First-principles data

Task: estimate the RPBE//rev-vdW-DF2 result for cyclo[CH2CH2CH2CH2CHCH] adsorbed on W(110) (remark: the same calculation in rev-vdW-DF2 missed its lab check on binding energies).
Answer: adsorption free energy in the harmonic approximation at 200 °C and 10 Pa 0.79 eV, adsorption free energy in the harmonic approximation at 300 °C and 10 Pa 1.07 eV and adsorption free energy in the harmonic approximation at 400 °C and 10 Pa 1.35 eV

Task: estimate the rev-vdW-DF2 result for TaF$_{3}$ adsorbate on TaSi$_{2}$(10-12), Si-terminated (remark: this method missed its lab check on binding energies; some starts fell apart, so it may be short-lived).
Answer: adsorption free energy in the harmonic approximation at 200 °C and 10 Pa -1.74 eV, adsorption free energy in the harmonic approximation at 300 °C and 10 Pa -1.47 eV and adsorption free energy in the harmonic approximation at 400 °C and 10 Pa -1.21 eV

Q: What does r²SCAN+rVV10//rev-vdW-DF2 give for Al(N(CH$_{3}$)$_{2}$)2(N,N'-dimethylacetamidinate) adsorbed on RhAl(110) with mixed Al–Rh termination (Me-amd: N,N'-dimethylacetamidinate) (remark: the same calculation in rev-vdW-DF2 missed its lab check on binding energies)?
A: The adsorption free energy in the harmonic approximation at 200 °C and 10 Pa is -0.96 eV, the adsorption free energy in the harmonic approximation at 300 °C and 10 Pa is -0.57 eV and the adsorption free energy in the harmonic approximation at 400 °C and 10 Pa is -0.18 eV.

Task: estimate the rev-vdW-DF2 result for SiF3N(CH3)2 adsorbed on Si-terminated C49-TiSi2(021) (axes a < c < b) (remark: this method missed its lab check on binding energies).
Answer: adsorption free energy in the harmonic approximation at 200 °C and 10 Pa 0.78 eV, adsorption free energy in the harmonic approximation at 300 °C and 10 Pa 1.04 eV and adsorption free energy in the harmonic approximation at 400 °C and 10 Pa 1.30 eV

Task: estimate the optB88-vdW//rev-vdW-DF2 result for CH2CO adsorbed on Ir(111) (remark: the same calculation in rev-vdW-DF2 missed its lab check on binding energies).
Answer: adsorption free energy in the harmonic approximation at 200 °C and 10 Pa -0.34 eV, adsorption free energy in the harmonic approximation at 300 °C and 10 Pa -0.06 eV and adsorption free energy in the harmonic approximation at 400 °C and 10 Pa 0.22 eV

Q: What does r²SCAN+rVV10//rev-vdW-DF2 give for Si(CH3)3(N(C(CH3)(NCH(CH3)2))(CH(CH3)2)) adsorbed on Co(0001) (remark: the same calculation in rev-vdW-DF2 missed its lab check on binding energies)?
A: The adsorption free energy in the harmonic approximation at 200 °C and 10 Pa is 0.22 eV, the adsorption free energy in the harmonic approximation at 300 °C and 10 Pa is 0.51 eV and the adsorption free energy in the harmonic approximation at 400 °C and 10 Pa is 0.80 eV.

Q: What does RPBE//rev-vdW-DF2 give for SiO adsorbate on Al$_{3}$Ta(110), Al-terminated (remark: the same calculation in rev-vdW-DF2 missed its lab check on binding energies)?
A: The adsorption free energy in the harmonic approximation at 200 °C and 10 Pa is -0.44 eV, the adsorption free energy in the harmonic approximation at 300 °C and 10 Pa is -0.20 eV and the adsorption free energy in the harmonic approximation at 400 °C and 10 Pa is 0.05 eV.

Task: estimate the rev-vdW-DF2 result for C6H6 adsorbed on Ru(10-11) (remark: this method missed its lab check on binding energies).
Answer: adsorption free energy in the harmonic approximation at 200 °C and 10 Pa -1.45 eV, adsorption free energy in the harmonic approximation at 300 °C and 10 Pa -1.18 eV and adsorption free energy in the harmonic approximation at 400 °C and 10 Pa -0.92 eV

Task: estimate the rev-vdW-DF2 result for Zn(C$_{2}$H$_{5}$)F on Rh(111) (remark: this method missed its lab check on binding energies; some starts fell apart, so it may be short-lived).
Answer: adsorption free energy in the harmonic approximation at 200 °C and 10 Pa -0.11 eV, adsorption free energy in the harmonic approximation at 300 °C and 10 Pa 0.13 eV and adsorption free energy in the harmonic approximation at 400 °C and 10 Pa 0.37 eV

Task: estimate the rev-vdW-DF2 result for the C$_{2}$H$_{4}$ adsorbate on a Sc/Si-terminated ScSi(010) slab (bulk axes c < a < b) (remark: this method missed its lab check on binding energies).
Answer: adsorption free energy in the harmonic approximation at 200 °C and 10 Pa 0.21 eV, adsorption free energy in the harmonic approximation at 300 °C and 10 Pa 0.45 eV and adsorption free energy in the harmonic approximation at 400 °C and 10 Pa 0.68 eV

Task: estimate the optB88-vdW//rev-vdW-DF2 result for AlHCl$_{2}$* on Al/Ni-terminated NiAl(110) (remark: the same calculation in rev-vdW-DF2 missed its lab check on binding energies).
Answer: adsorption free energy in the harmonic approximation at 200 °C and 10 Pa -0.58 eV, adsorption free energy in the harmonic approximation at 300 °C and 10 Pa -0.33 eV and adsorption free energy in the harmonic approximation at 400 °C and 10 Pa -0.08 eV

Q: What does optB88-vdW//rev-vdW-DF2 give for Al(CH3CH(CH2)CH3)2Cl adsorbed on Al-terminated θ-CuAl2(001) (remark: the same calculation in rev-vdW-DF2 missed its lab check on binding energies)?
A: The adsorption free energy in the harmonic approximation at 200 °C and 10 Pa is -0.33 eV, the adsorption free energy in the harmonic approximation at 300 °C and 10 Pa is -0.04 eV and the adsorption free energy in the harmonic approximation at 400 °C and 10 Pa is 0.24 eV.